formula  system  method  remark  result
aqueous Si-O scission with the H3PO4/H3O⁺ pair as the etchant (Si(OH)2F-OSiH3 cluster for SiO2)  microsolvated by 3 additional H2O, c(preassociated etchant) = 1 mol/L, associative path  ωB97M-V/C-PCM//B3LYP-D4  this method missed its lab check  Gibbs free energy of the reactant complex relative to the separated reactants at 25 °C 30.6 kJ mol⁻¹; Gibbs free energy of the first transition state (Si-O bond formation) relative to the separated reactants at 25 °C 49.1 kJ mol⁻¹; free energy of intermediate 1 (adduct) at 25 °C with respect to the separated reactants 26.5 kJ mol⁻¹; ΔG(IM2) relative to isolated reactants (adduct, T = 25 °C) 67.1 kJ mol⁻¹; Gibbs free energy change from the separated reactants to the product complex at 25 °C 35.9 kJ mol⁻¹
aqueous-phase Ge–Ge cleavage reaction of Ge(GeH3)F2-GeH3 (a cluster model for Ge) with F⁻  associative attack at 1 molar etchant, with 3 more water molecules included explicitly  r2SCAN-D4/SMD//B3LYP-D4  this method missed its lab check  Gibbs free energy of the reactant complex relative to the separated reactants at 25 °C 27.5 kJ mol⁻¹; free energy of intermediate 1 (adduct) at 25 °C with respect to the separated reactants 8.4 kJ mol⁻¹; Gibbs free energy of TS2 (Ge–O bond formation) relative to the separated reactants at 25 °C 56.2 kJ mol⁻¹; ΔG(IM2) relative to isolated reactants (adduct, T = 25 °C) 50.5 kJ mol⁻¹; Gibbs energy of the third transition state relative to the separated reactants (Ge-Ge breaks, 25 °C) 117.2 kJ/mol; INT3 free energy at 25 °C referenced to infinitely separated reactants (after bond scission, with a new group on the reaction center) 103.0 kJ mol⁻¹
aqueous-phase scission of the silicon–nitrogen bond in Si(CH3)(OH)2-NHSiH3 (a molecular model for SiCN) by the HF2⁻ ion  associative attack at 1 molar etchant, with 3 more water molecules included explicitly  ωB97M-V/C-PCM//B3LYP-D4  this method missed its lab check  Gibbs free energy of the reactant complex relative to the separated reactants at 25 °C 17.0 kJ mol⁻¹; Gibbs free energy of the first transition state (Si-F bond formation) relative to the separated reactants at 25 °C 75.9 kJ mol⁻¹; ΔG_IM relative to the sum of the isolated reactants (adduct intermediate, T = 25 °C) 18.9 kJ mol⁻¹; Gibbs free energy change from the separated reactants to the product complex at 25 °C -21.3 kJ mol⁻¹
NH3-facilitated water attack on cluster-modeled HfO2 (Hf(OH)3-OHf(OH)3) with Hf-O bond rupture in an aqueous medium  3 additional explicit water molecules, 1 M etchant, hydrolysis  LC-ωPBE-D3(BJ)/SMD//B3LYP-D4  this method missed its lab check; includes the metal's uptake of water; the metal may hold too few waters; forms with a further bridge, which can be much lower, were left out  Gibbs free energy of the reactant complex relative to the separated reactants at 25 °C -129.1 kJ mol⁻¹; ΔG_TS relative to the free reactants for Hf–O bond scission at 25 °C -70.2 kJ mol⁻¹; Gibbs free energy change from the separated reactants to the product complex at 25 °C -74.1 kJ mol⁻¹
aqueous-phase scission of the scandium–oxygen bond in Sc(OH)2(H2O)-OSc(OH)2(H2O) (a molecular model for Sc2O3) by the HF2⁻ ion  extra explicit waters: 3, etchant: 1 M, path: new group binds to the metal first  r2SCAN-D4/SMD//B3LYP-D4  this method missed its lab check; includes the metal's uptake of water; the metal may hold too few waters; forms with a further bridge, which can be much lower, were left out  Gibbs free energy of the reactant complex relative to the separated reactants at 25 °C -57.0 kJ mol⁻¹; Gibbs free energy of the first transition state (Sc-F bond formation) relative to the separated reactants at 25 °C -30.5 kJ mol⁻¹; Gibbs free energy of the first intermediate (bond intact, new non-water ligand on the metal) relative to the separated reactants at 25 °C -112.4 kJ mol⁻¹; Gibbs free energy of TS2 (Sc–F bond formation) relative to the separated reactants at 25 °C -76.7 kJ mol⁻¹; free energy of intermediate 2, with the bond unbroken and a new non-aqua ligand on the metal centre, relative to the isolated reactants at 25 °C -137.3 kJ mol⁻¹; TS3 Gibbs energy vs. free reactants (2 H transfers, 25 °C) -110.1 kJ mol⁻¹
aqueous oxidation of the Si-Si bond of SiH2(OH)-SiH2BH3⁻ (a cluster model of boron-doped silicon) by HO2⁻  3 additional explicit water molecules, 1 M etchant, stepwise oxidation  LC-ωPBE-D3(BJ)/SMD//B3LYP-D4  this method missed its lab check; continuum solvation is poor at so high a charge  Gibbs free energy of the reactant complex relative to the separated reactants at 25 °C 5.9 kJ mol⁻¹; Gibbs free energy of the first transition state (Si-O bond formation) relative to the separated reactants at 25 °C 38.5 kJ mol⁻¹; ΔG_IM relative to the sum of the isolated reactants (adduct intermediate, T = 25 °C) 20.9 kJ mol⁻¹; second transition-state free energy at 25 °C for silicon–oxygen bond formation with hydrogen transfer and cleavage of the Si–Si and O–O bonds, referenced to infinitely separated reactants 78.3 kJ mol⁻¹; Gibbs free energy change from the separated reactants to the product complex at 25 °C -513.4 kJ mol⁻¹
Si-Si bond-breaking attack of NH2O⁻(aq) on the Si(SiH3)(OH)2-SiH3 cluster model of silicon  associative attack at 1 molar etchant, with 3 more water molecules included explicitly  ωB97M-V/C-PCM//B3LYP-D4  this method missed its lab check  Gibbs free energy of the reactant complex relative to the separated reactants at 25 °C -36.1 kJ mol⁻¹; Gibbs free energy of the first transition state (Si-O bond formation) relative to the separated reactants at 25 °C 3.4 kJ mol⁻¹; free energy of intermediate 1 (adduct) at 25 °C with respect to the separated reactants -13.4 kJ mol⁻¹; ΔG(TS2, Si–Si cleavage) vs. separated reactants at 25 °C -15.9 kJ mol⁻¹; Gibbs free energy of the second intermediate (bond cleaved, new group on the central atom) relative to the separated reactants at 25 °C -34.0 kJ mol⁻¹; TS3 free energy referenced to the free reactants (H transfer, 25 °C) -27.8 kJ mol⁻¹
Si(OSiH3)2(CH3)–OSiH3 + HF (aqueous Si–O cleavage, low-k organosilicate cluster model)  associative attack at 1 molar etchant, with 3 more water molecules included explicitly  r2SCAN-D4/SMD//B3LYP-D4  this method missed its lab check  Gibbs free energy of the reactant complex relative to the separated reactants at 25 °C 33.0 kJ mol⁻¹; Gibbs free energy of the first transition state (Si-F bond formation and 2 H transfers) relative to the separated reactants at 25 °C 63.2 kJ mol⁻¹; ΔG_IM relative to the sum of the isolated reactants (adduct intermediate, T = 25 °C) 64.0 kJ mol⁻¹; Gibbs free energy change from the separated reactants to the product complex at 25 °C 22.7 kJ mol⁻¹